First-principles data

CrF₆Ge₂ (space group #15)
functional: r2SCAN+U+rVV10
gap slope with pressure: 26.1 meV/GPa
computed gap slope with log volume: -0.63 eV
computed least direct gap slope with log volume: -0.71 eV
log moment slope with log volume: 0.02
hydrostatic bulk modulus: 24.3 GPa

As₂MnRu (space group #31)
functional: r²SCAN
elastic constant (C11): 177 GPa
elastic constant (C12): 109 GPa
elastic constant (C13): 63.3 GPa
elastic constant (C22): 199 GPa
elastic constant (C23): 97.8 GPa
elastic constant (C33): 171 GPa